Calculated properties

Crystal	System	Functional	Remark	ΔE_f for charge 0 relative to the neutral site as built [eV]
regular Si-Si bond near the interface of SiO2 on Si(001) under 1.5% biaxial compression	1.5 Å into the Si from interface 1, at a site bonded to 1 O + 3 Si, Fermi level at the VBM of Si	HSE06	one site in one model; a lower state of another sort isn't counted; not checked against measurements	0.00